Computed values

Compound & Space group & Case & Method & ⁶⁹Ga quadrupole coupling constant [MHz] & Voronoi spin population of the atom [electrons] \\
\hline
wurtzite GaN & P63mc & vacancy of N, charge 0, spin 1/2, about Cs symmetry, nucleus: Ga with 3 N at 1.95 to 2.00 Å, 3.16 Å from the atom with the most spin, mean of 2 alike & DD-PBE0 on HSE06 geometries & 25.2 & 0.143 \\